{"compound": "ordered GaP0.4As0.4Sb0.2", "space_group": "R3m", "method": "PET-OMAD-S (machine-learned potential)", "C44 [GPa]": 31.72, "VRH Poisson's ratio": 0.267, "empirically predicted hardness HV [GPa]": 5.413, "longitudinal sound speed in the polycrystalline material [km s⁻¹]": 4.755, "vt (polycrystal) [km s⁻¹]": 2.679, "Debye temperature from elastic constants [K]": 313.5}